DFT results

When a freestanding sheet of SbScSe3 is calculated with HSEsol (remark: doubtful), the CBM depth below vacuum is 5.13 eV.
When defect chalcopyrite Al2HgSe4 (-1.5% biaxial strain in the (110) plane) is calculated with PBEsol, the static k value is 11.4.
We ran MACE-MPA-0 (machine-learned potential) on Li2AuP (P63/mmc) (+1.2% biaxial strain in the (0001) plane) and found that its strain energy is 2.373 meV per atom and its mean in-plane stress (negative in compression) is 1.974 GPa.
When ordered Mg0.5Cd0.5Se (R3m, rhombohedral) (on the lattice of MgZnSe2) is calculated with r2SCAN0, the calculated bandgap energy is 3.80 eV.